Calculations on the reaction Hf(NMe2)4 → Hf(NMe2)3* + NMe2* (Hf(NMe2)4 = tetrakis(dimethylamido)hafnium) at a full inhibitor layer of butanethiol (bound by BuSH → C4H9S* + ½ H2; 5.7 per nm²) on Ru(0001) (clean surface) (cell footprint 1.57 nm²) with rev-vdW-DF2//r2SCAN+rVV10 (remark: not checked against measurements; a surface atom is drawn up, over an unknown barrier; from a constrained structure, not a true saddle) yield an ETS relative to the separated reactants of 6.92 eV, an energy barrier with respect to the adsorbed state of 7.41 eV and a TS energy on the inhibited surface relative to that on the uninhibited surface, each at its best site of 9.48 eV.